## Σ5 (210) symmetric tilt grain boundary about the [001] axis in L12 Al3Sc, with Mg substituting for Al, 2.68 at/nm² of solute
r²SCAN results
minimum Mg-Al distance: 2.82 Å
minimum Mg-Sc distance: 3.01 Å
Δδn (normal expansion, relative to clean GB): 0.11 Å